First-principles data

cubic Mo3Al2C (211) (P4132) by r2SCAN → γ_surf 2.29 J m⁻²
orthorhombic LuTa2C3 (130) (Immm) by r2SCAN → γ_surf 1.54 J m⁻²
cubic Pt7Te (331) (Fm-3m) by r2SCAN+rVV10 → γ_surf 1.25 J m⁻²
LaYS3 (Ibca), (111) surface by r2SCAN → γ_surf 0.51 J m⁻²
orthorhombic perovskite SZO (112) (Pnma) by r2SCAN → γ_surf 1.32 J m⁻²
orthorhombic Pd3Cu21Ag2Au10 (210) (Pmmm) by r2SCAN → γ_surf 1.48 J m⁻²
L12 Cu3Au (110) by r2SCAN → γ_surf 1.54 J m⁻²
rhombohedral Bi2MgTe4 (0001) (R-3m) by r2SCAN+rVV10 → γ_surf 0.15 J m⁻²